DFT results

Within DD-PBE0 on HSE06 geometries, Zr on Al's site next to a vacancy of Al in wurtzite AlN (space group P63mc) (charge -1, spin 1/2, about C1 symmetry, nucleus: N with 3 Al at 1.87 to 1.89 Å, with the most spin) is found to have an isotropic hyperfine parameter A_iso of ¹⁴N of 28.3 MHz, a ¹⁴N anisotropic hyperfine constant b (A∥ = a + 2b) of 37.7 MHz, a ¹⁴N quadrupole coupling constant e²qQ/h of 5.53 MHz and a spin density integrated over the atom's Voronoi cell of 0.834 electrons.